Simulation summary

C8H6Br2O4 (#14)
functional: r²SCAN+rVV10
electron effective mass m*: 4.60 m0

Sr3Pd4Sn2 (#12)
functional: r2SCAN meta-GGA
ΔEf: -0.75 eV atom⁻¹

PrAgAs2 (#62)
functional: r2SCAN meta-GGA
ρλ along the worst axis: 578 ×10⁻¹⁶ Ω m²

Hf3Fe2Ru (#123)
functional: r2SCAN meta-GGA
mean Hf Bader volume: 13.6 Å^3
mean Fe Bader volume: 17.1 Å^3
mean Ru Bader volume: 20.7 Å^3